Simulation summary

* FePt (space group R-3m), under +4.5% shear between [0001] and [1-100]: PBEsol net magnetic moment μ 1.6 μB/atom [experiment: unstrained FePt (L1_0, P4/mmm): saturation moment per atom = 1.7 μB (approximate value, magnetometry)]
* CrCuTe2 (space group P-4m2), at the lattice parameters of CuAsTe2: PBEsol net magnetic moment μ 0.8 μB/atom